{"formula": "SrAg2", "sg": "P6/mmm", "xc": "r2SCAN", "stiffness matrix element C11 [GPa]": 81.4, "stiffness matrix element C12 [GPa]": 51.4, "stiffness matrix element C13 [GPa]": 26.8, "stiffness matrix element C33 [GPa]": 42.6, "stiffness matrix element C44 [GPa]": 19.3}
{"formula": "US2O9", "sg": "P-1", "xc": "r2SCAN", "U 6d orbital occupancy per atom": 1.6, "mean energy of the filled uranium 6d states measured from the valence band edge [eV]": -3.54, "U 5f orbital occupancy per atom": 2.7, "mean energy of the filled uranium 5f states measured from the valence band edge [eV]": -1.39, "S 3p orbital occupancy per atom": 1.3, "mean energy of the filled sulfur 3p states measured from the valence band edge [eV]": -6.45}
{"formula": "Mn3Cr3V2O16", "sg": "P1", "xc": "r2SCAN+U shifted to the HSE06 gap", "static refractive index n(0)": 2.63, "high-frequency dielectric constant ε∞": 6.92, "n(589 nm)": 3.30, "double refraction at long wavelengths": 0.301, "birefringence Δn at 589 nm": 1.320, "direct absorption edge (α = 1 μm⁻¹) [eV]": 1.99}
{"formula": "BaCuAsSe3", "sg": "P21/m", "xc": "r2SCAN+rVV10", "E_form [eV per atom]": -0.86}